Crystal & Space group & Functional & Formation energy per atom [eV per atom] \\
\hline
AgCuGa2Se4 & I-4 & HSE & -0.6 \\
strontium trisulfide & P-421m, no. 113 & r²SCAN & -1.2 \\
PbSb (lead antimonide) & Pm-3m, no. 221 & r²SCAN & 0.1 \\
LuCuS2 (lutetium copper sulfide) & P3m1, no. 156 & r²SCAN & -1.6 \\
NbO2I2 & P-1, no. 2 & r2SCAN+D4 & -1.7 \\
NaBa2O (sodium barium oxide) & R-3m, no. 166 & r2SCAN+rVV10 & -1.3 \\
Sn2(BO3)Cl & P321 & r2SCAN+rVV10 & -1.8 \\
CsYZnTe3 (cesium yttrium zinc telluride) & Cmcm, no. 63 & r2SCAN+rVV10 & -1.3 \\